Calculations on a shorted capacitor of polar (Pca21) Hf0.5Zr0.5O2 (001) between Ti-ended TiN(111) electrodes (8 cation planes thick, ordered alloy, rock-salt TiN strained to fit the film, abrupt single-domain model, polarization counted from cubic fluorite, with 1/6 O added for each outermost cation at its top interface, at the bottom electrode) with TASK on r2SCAN+rVV10 geometries (remark: the same calculation in r2SCAN+rVV10 missed its lab check; sensitive to spin; includes any change in the interface's bonding) yield a Φ$_n$(P away from electrode) − Φ$_n$(P toward electrode) of 0.46 eV.
Calculations on the short-circuited NbN(111)/wz-ZnO(0001)/NbN(111) heterostructure with each electrode terminated by its Nb plane (8-cation-layer monodomain film, rock-salt NbN electrodes strained to match it) with r2SCAN+rVV10 (remark: this method missed its lab check; an interface reacted; carriers spilled into the film in r2SCAN+rVV10, so barriers and fields reflect a pinned band edge, not the interface; includes any change in the interface's bonding) yield a Φ$_n$(P away from electrode) − Φ$_n$(P toward electrode) of -1.00 eV, a change in electron barrier height on polarisation reversal (away from the electrode minus towards it, rescaled to a thick film) of -0.95 eV and an effective electrode screening length (λ$_{eff}$) of -0.049 angstrom.